gaseous SiH2F, name: fluorosilyl radical by ωB97X-D3(BJ) -> Hirshfeld charge on the Si atom 0.33 e, Hirshfeld charge on each H atom -0.07 e, Hirshfeld charge on the F atom -0.20 e, Hirshfeld spin population on the Si atom 0.81, Hirshfeld spin population on each H atom 0.06, Hirshfeld spin population on the F atom 0.07